{"formula": "AcSb2", "sg": "P4/nmm", "case": "no spin", "xc": "r2SCAN meta-GGA", "volume [A^3/atom]": 34}
{"formula": "LaGe", "sg": "Cmcm", "xc": "r2SCAN meta-GGA", "volume [A^3/atom]": 27}